{"formula": "VNa3Br6", "sg": "C2", "case": "neutral missing sodium atom (site 2 of 3), 30-atom supercell", "xc": "DFT-r2SCAN", "remark": "doubtful", "calculated widest band gap in the vicinity of the Fermi level [eV]": 0.955}
{"formula": "Pd7YSi2", "sg": "I4/mmm", "case": "(100) surface plane, 6.0 Å thin film", "xc": "HSE12", "work function Φ [eV]": 4.37}
{"formula": "Bi2FeZr3Sc3", "sg": "P-62m", "case": "neutral scandium antisite on the zirconium site, 27-atom cell, μi = μi(pure element)", "xc": "DFT-PBEsol", "defect formation enthalpy ΔHf [eV]": -0.17}
{"formula": "Ac2S2Te", "sg": "P-3m1", "case": "(11-20) surface plane, 9.7 Å thin film", "xc": "r2SCAN+SOC", "surface energy per unit area [J/m^2]": 0.69}
{"formula": "Cu2CaAs2", "sg": "P-3m1", "xc": "DFT-HSE06", "near-Fermi-level density of states (DOS, window half-width ≈ 0.2 eV) [states/eV per atom]": 0.446}
{"formula": "TaLaCa2O6", "sg": "C2/m", "case": "(010) surface plane, 5.9 Å thin film", "xc": "DFT-HSE06", "surface energy per unit area [J/m^2]": 0.92}
{"formula": "AgUCsSe3", "sg": "Cmcm", "case": "(110) surface plane, 4.0 Å thin film", "xc": "MACE-MPA-0 (machine-learned potential)", "surface energy per unit area [J/m^2]": 0.44}
{"formula": "FeCoP4", "sg": "P2/m", "case": "Sb substituting for P (next to 2 Co, 1 Fe and 1 P), 1 in 16", "xc": "DFT-r2SCAN", "near-Fermi-level density of states (DOS, window half-width ≈ 0.4 eV) [states/eV per atom]": 0.143, "spin polarisation in the vicinity of the Fermi level [%]": 30.04, "net μ_spin per cell [μ_B]": 2, "max. atomic spin moment ms [μ_B]": 0.866}
{"formula": "Pd5Zn2Si", "sg": "Pbam", "case": "(100) surface, 5.4 Å film", "xc": "DFT-r2SCAN", "average distance from each atom to its closest neighbor [Å]": 2.450, "vertical distance between the film's topmost and bottommost nuclei [Å]": 4.399, "separation of the closest pair of atoms [Å]": 2.382}
{"formula": "TiAl", "sg": "Pmma", "case": "(010) surface, 17.4 Å film", "xc": "DFT-HSE06", "near-Fermi-level density of states (DOS, window half-width ≈ 0.2 eV) [states/eV per atom]": 0.573}
{"formula": "Ru2Mg2P", "sg": "P4/mbm", "case": "(100) surface plane, 6.0 Å thin film", "xc": "r2SCAN+SOC", "surface energy per unit area [J/m^2]": 1.89}
{"formula": "Ti2TaPt3", "sg": "Imma", "case": "Nb substituting for Ti (next to 8 Pt, 2 Ta and 2 Ti), 1 in 12", "xc": "DFT-r2SCAN", "near-Fermi-level density of states (DOS, window half-width ≈ 0.4 eV) [states/eV per atom]": 0.771}
{"formula": "InPd", "sg": "P6/mmm", "case": "magnesium atom occupying an indium lattice site (site 2 of 2), substitution level 1/18", "xc": "PET-OMat-S (machine-learned potential)", "ΔE_sub [eV]": -0.15}
{"formula": "Na2Co2Ca3BaN2", "sg": "Fmmm", "xc": "PBEsol+DMFT", "largest persistent d-electron local moment in the paramagnet [μ_B]": 0.281, "maximum instantaneous local moment of a d shell [μ_B]": 1.455, "effective mass enhancement": 1.306}
{"formula": "Mn2V6Zr", "sg": "C2/m", "xc": "SevenNet-l3i5 (machine-learned potential)", "formation energy [eV atom⁻¹]": -0.06}
{"formula": "NbTaC2", "sg": "I41/amd", "case": "(101) surface plane, 8.0 Å thin film", "xc": "r2SCAN+SOC", "near-Fermi-level density of states (DOS, window half-width ≈ 0.2 eV) [states/eV per atom]": 0.350}